Crystal  Symmetry  Case  Functional  Result  measured
(201) silver antimony ditelluride surface  P4/mmm  -  RPBE  surface energy γ 0.06 J/m²  -
Ca2NiPtP2  Pmc21  -  r2SCAN meta-GGA  calculated VBM–CBM gap 0.00 eV  -
intermetallic Sr₇Au₅  C2/m  -  r2SCAN meta-GGA  formation enthalpy -0.68 eV atom⁻¹  -
stannic sulfide  Fd-3m  -  HSE06 hybrid DFT  calculated Eg (direct) 2.20 eV; calculated fundamental gap including spin–orbit effects 2.07 eV  SnS2 (CdI2 type, P-3m1): smallest direct gap = 2.88 eV (single crystal, forbidden direct transitions, optical absorption); SnS2 (P-3m1): band gap = 2.17 eV
(10-12) 413 MAX phase AlTi₄N₃ surface  -  -  r2SCAN meta-GGA  work function Φ 3.34 eV  -
SbTeSe₄  P2/m  compare: mixture  PBEsol against the same mixture relaxed again  formation energy with respect to competing phases (PBEsol) 27 meV atom⁻¹  -
ScWSi  P-62m  (11-20) surface  r2SCAN meta-GGA  surface energy γ 2.08 J/m²  -
NaOCN  R3m  -  derived from HSE06, and from the study of self-trapping (r²SCAN, with the carrier's self-interaction removed), with any spin-orbit correction  calculated band gap (including any spin-orbit correction) minus the self-trapped hole level depth 4.37 eV  -